With optB88-vdW//rev-vdW-DF2, we obtain for the reaction Ni(CH2CHCH2)(Cp)* → Ni(CH2CHCH2)* + (Cp)* on Ni-terminated δ-Ni2Si(100) (axes b < a < c) precovered with 4.8 I per nm² (slab cell with a surface area of 1.05 nm²) (remark: the same calculation in rev-vdW-DF2 missed its lab check on clean surfaces' barriers; the layer rearranges into a higher form than its reference, and a lower one may exist) an activation energy (E_a) relative to the adsorbed reactant state of 1.12 eV and a transition-state energy referenced to the vapour-phase reactant of 0.07 eV.
With r2SCAN, we obtain for an added oxygen atom in amorphous Ti42C17N41 (avg. over cells, w/o ZPE) (remark: not checked against measurements; a most stable site has a host atom moved to another place, and a lower one may have been missed; an unconverged hop may be higher; a cell of the glass isn't fully settled; the settled glass's own saddles weren't calculated, which makes the barrier unsure; for H in metallic glasses such barriers are mostly above the measured ones; a learned potential made the glass) an activation energy for diffusion of 3.40 eV.
Calculations on the reaction O-Hf(OiPr)3* → O-HfH(OiPr)2* + Me2C=O (β-hydride elimination; following O-H* + Hf(OiPr)4 → O-Hf(OiPr)3* + iPrOH; the grafted Hf is bonded to one O and one OH of the surface) on (101) face of α-cristobalite (SiO2) bearing 4.9 single silanols (≡Si–OH) per square nanometre (A_cell = 1.63 nm²) with rev-vdW-DF2//r2SCAN+rVV10 (remark: not checked against measurements) yield a barrier height ΔE‡ of 1.64 eV, a reverse energy barrier from the product state before desorption of 0.02 eV and a maximum rise in energy from any state to a later one on the full reaction and desorption profile of 2.59 eV.
With PBEsol ΔSCF on HSE06 geometries, we obtain for a Si atom (bonded to 4 O at 1.61 to 1.62 Å; 2.6 Å from the defect's centre; 2.7 Å into the amorphous SiO2 from the Si/SiO2 interface at the channel's lower face) at an O vacancy (charge 0; 2.5 Å into the amorphous SiO2 from the Si/SiO2 interface at the channel's lower face) in a stack of HfO2/SiO2 on Si(001) (remark: atoms' shifts narrowly missed their lab check; one small model of the interface; atoms move off their sites; the frozen core made Si's shifts 12% too large in test molecules) a Si 2p BE shift vs. the same atom without the defect of -0.36 eV, a ΔE_B^initial(Si 2p) vs. the same atom without the defect of -0.43 eV and a final-state (screening) contribution to the Si 2p binding energy shift relative to the same atom in the defect-free structure of 0.07 eV.
Calculations on a vacancy of O next to a vacancy of O in HfZrO4 in Pc (on the O site with 2 Hf + 2 Zr neighbours at a mean 2.19 Å and the O site with 2 Hf + 2 Zr neighbours at a mean 2.19 Å, net spin 1 μB at charge +1 and 0 μB at charge 0, in a metastable form at charge +1) with r2SCAN (remark: such energies were too low in their lab check) yield a vertical optical emission energy, conduction band to defect, charge +1 before capture of 0.62 eV and a vertical absorption energy for exciting an electron from the defect at charge 0 to the conduction band of 2.07 eV.
Calculations on SiH3N(CH3)2 on Ni/Si-terminated NiSi(111) with preadsorbed acac (1.9 nm⁻²) (1.54 nm² cell, acac: acetylacetonate) with rev-vdW-DF2 (remark: an adsorbed state may be short-lived) yield a net atoms-in-molecules (AIM) charge of the adsorbate of 0.01 e, a work function shift upon adsorption of -0.04 eV and a top harmonic vibrational frequency of the adsorbed species of 3012 cm⁻¹.
With r2SCAN, we obtain for B1-phase AlN with Be occupying 8.33% and Sn occupying 8.33% of cation sites (zero stress, one Al40Be4Sn4N48 special quasirandom structure (SQS)) (remark: the same calculation in r2SCAN+rVV10 missed its lab check) a ΔE relative to wurtzite of 406.5 meV per formula unit.
With r2SCAN+rVV10//rev-vdW-DF2, we obtain for the reaction Ni(tmeda)Cl2* → Ni(tmeda)Cl* + Cl* on Al/Ni-terminated NiAl(110) precovered with 5.5 C2H5 per nm² (1.64 nm² cell, tmeda: tetramethylethylenediamine) (remark: the same calculation in rev-vdW-DF2 missed its lab check on clean surfaces' barriers; the layer has a lower arrangement that the search missed; the saddle has no imaginary mode on a rigid slab; the layer rearranges into a higher form than its reference, and a lower one may exist; the search may have missed a lower arrangement of the layer; any barrier to entering the layer is left out; may be bound too weakly, as this method favours another spin) a transition-state energy referenced to the vapour-phase reactant of -0.20 eV.
With PBEsol, we obtain for the Ni_W substitutional defect at the (112) symmetric [1-10]-tilt grain boundary in C11b WSi2 (1 solute atom per 0.82 nm²) (remark: not checked against measurements) a Δ(2γ_int) per solute atom in the Rice-Wang model, solute at its most stable site on either fracture surface (negative = embrittling) of -1.68 eV.
With LAK + Landauer transport, we obtain for C at the Σ5 (210)[001] symmetric tilt boundary in body-centred cubic W (interstitial, 1.11 solute atoms/nm²) (remark: the same calculation in r2SCAN missed its lab check on pure metals' clean boundaries; may not be converged) an additional specific resistance due to the solute of 0.18 fΩ m², a RA product of 1.77 fΩ m², an electron reflection coefficient R (mean) of 57.0 % and a Landauer G/A of 0.3214 ×10¹⁵ S/m².
With HSE06 on r2SCAN geometries, we obtain for interstitial Ge at the 30° Shockley partial in Si in Fd-3m (Burgers vector 1/6⟨112⟩, line along ⟨110⟩, glide plane (111), core structure: glide set, with its core atoms paired along the line, one defect per 15.4 Å of line) (remark: the same calculation in r2SCAN missed its lab check) a dislocation binding energy for a Fermi level 0.16 eV above the valence band maximum, positive if attractive of 1.23 eV and a dislocation binding energy for a Fermi level 1.11 eV above the valence band maximum, positive if attractive of 1.75 eV.
Calculations on Ti incorporated on the Hf sublattice in ferroelectric orthorhombic HfO2 (charge -2, spin 1, about C1 symmetry, nucleus: O with 3 Hf at 2.11 to 2.17 Å and 1 Ti at 2.19 Å, 2.19 Å from the atom with the most spin) with HSE06 (remark: the electron may be partly the host's own) yield an isotropic ¹⁷O HFCC of 2.17 MHz, an A_dip(¹⁷O) (A∥ = A_iso + 2A_dip) of 0.50 MHz, an eQV_zz/h at the ¹⁷O nucleus of -1.41 MHz, an EFG asymmetry parameter η of 0.54, a local spin population from Voronoi analysis of 0.031 electrons and a spin-up minus spin-down s occupation in the atom's PAW sphere of -0.001 electrons.
Calculations on wurtzite ZnS with Mg on 50% of the cation sites (stress-free, one quasi-random Zn24Mg24S48 cell, lowest unconstrained path found for polarization reversal in 48 formula units) with r2SCAN+rVV10 yield a transition-state volume per cation of 42.59 Å3, an axial ratio c/a at the transition state of 1.615 and a computed E_gap (at the transition state) of 3.07 eV.
Calculations on an N atom (in H3N2; bonded to 2 H and N, and to Zn of the surface) of the adsorbed product of the step N2H4 → NHNH2* + H* (N2H4 dissociates at a bond to H) on clean wz-ZnO(10-10) surface (coverage = 0.75/nm2) with HSE06 ΔSCF on r2SCAN+rVV10 geometries (remark: the product may have lower forms) yield a N 1s BE (vs. E_vac of the adsorbate-free surface, one-point calibration to experiment) of 405.51 eV.
With binary-encounter-Bethe (BEB) theory on G0W0 levels//ωB97X-D3(BJ), we obtain for gaseous InHCl (name: chlorohydridoindium) (remark: this method missed its lab check) a peak total electron-impact ionisation cross-section of 8.59 Å².
Calculations on an O vacancy with one H 4.0 Å away (charge 0; as H on metal; the missing O was bonded to 2 In and 2 Ga; the metals nearest to the vacant site are In at 1.7 Å, Zn at 1.8 Å, Ga at 2.2 Å, Ga at 3.2 Å and Ga at 3.6 Å) in amorphous In-Ga-Zn oxide (In:Ga:Zn = 2:3:1) with HSE06 (remark: not checked against measurements; a learned potential made the glass; it may ionize in a larger cell) yield a ΔE vs. the mean of the q+1 and q−1 charge states (state q never stable if ΔE > 0) of 1.11 eV.
Calculations on an O atom (bonded to 1 Ga and 2 Zn; 3.16 Å from the defect) at interstitial H (charge -1; as H on metal; nearest metals Zn at 1.6 Å, Zn at 1.8 Å, Ga at 2.9 Å, Zn at 3.2 Å and Zn at 3.3 Å) in a-Ga-Zn-O (cation ratio Ga:Zn = 1:1) with LAK on r2SCAN geometries (remark: such values missed their lab check; a learned potential made the glass; usually not the lowest form at this charge) yield a ¹⁷O quadrupole coupling C_Q (eQV_zz/h) of 4.30 MHz.
Calculations on an antiparallel bilayer of CdI2-type PbBr2 midway between AbC AcB and AbC BaC stacking (atomic planes listed from the bottom, A/B/C for anions and a/b/c for cations) with optB86b-vdW (remark: not checked against measurements; sensitive to the choice of valence shells) yield a relative stacking energy (AbC AcB set to zero) of 21.10 meV per unit cell and an interlayer distance between facing atomic planes of 3.125 Å.
Calculations on a Zn atom (bonded to 4 O at 1.92 to 2.15 Å) in amorphous 5:1:6 indium-gallium-zinc oxide (non-defective cell, melt-quench realization 7) with LAK on r2SCAN geometries (remark: such values missed their lab check; a learned potential made the glass) yield a zinc-67 quadrupolar coupling C_Q of -23.5 MHz.
Calculations on tetragonal (P42/nmc) Hf0.5Zr0.5O2 with Ba on 6.25% of the cation sites and compensating vacancies on 3.12% of the O sites (clamped to the polar phase's (111) plane at 0% biaxial strain, in its own lowest orientation, one quasi-random Hf15Zr15Ba2O62 cell) with r2SCAN+rVV10 (remark: this method missed its lab check; the tetragonal cell is distorted, and is tetragonal only on average) yield a ΔE relative to the polar Pca2_1 film of 3.3 meV per formula unit.
Calculations on the H-transfer step from adsorbed CH2CHCH2O to the Ni(111) surface, CH2CHCH2O* → CH2CHCHO* + H* with harmonic transition-state theory on rev-vdW-DF2 (remark: this method missed its lab check on barriers) yield a log10 of the forward rate coefficient in s⁻¹ at 200 °C of 9.4, a log10 of the forward rate coefficient in s⁻¹ at 300 °C of 10.1, a log10 of the forward rate coefficient in s⁻¹ at 400 °C of 10.6 and a base-10 logarithm of the per-site reverse rate constant in s⁻¹ at 300 °C and unit coverages of 5.2.
With PBEsol ΔSCF on r2SCAN+rVV10 geometries, we obtain for a surface Co atom (bonded to 9 Co, and to B of the adsorbate; level with the adsorbate-free surface's top heavy atom) beside the adsorbed product of the step BH3 → BH2* + H* on clean Co(0001) surface (coverage = 1.19/nm2) (remark: its lab check passed, but had no case like this; the product may have lower forms; about the mean of a spin-split line) a binding energy offset of the cobalt 2p3/2 photoemission peak from the substrate's own peak of -0.11 eV.
With r2SCAN+rVV10, we obtain for the band of the O-H stretch of OH bonded to three Mo (one mode per cell) at the reacting site before the step OH* → O* + H* (earlier: OH is adsorbed alone) on clean Mo(110) surface (1.1 nm² per periodic cell) an average length of the bonds undergoing the stretching vibration of 0.964 Å and a Cartesian spring constant between the bonded atoms along the internuclear axis of 48.6 eV/Å².
Calculations on gaseous Zr(MeCp)2Me(OMe) (name: methoxo(methyl)bis(methylcyclopentadienyl)zirconium) with binary-encounter-Bethe (BEB) theory on G0W0 levels//ωB97X-D3(BJ) (remark: not checked against measurements) yield a peak total electron-impact ionisation cross-section of 44.2 Å² and an E(σ_max) for electron-impact ionization of 72 eV.